Computed values

Q: What does DD-PBE0 on HSE06 geometries give for Ag on Zn's site next to interstitial H in wurtzite ZnO (space group P63mc) (charge +1, spin 1/2, about Cs symmetry, nucleus: Zn with 4 O at 1.96 to 2.01 Å, 3.76 Å from the atom with the most spin) (remark: sensitive to the k-mesh)?
A: The quadrupole coupling eQVzz/h of ⁶⁷Zn is 6.91 MHz and the net spin on the atom (in its Voronoi cell) is 0.007 electrons.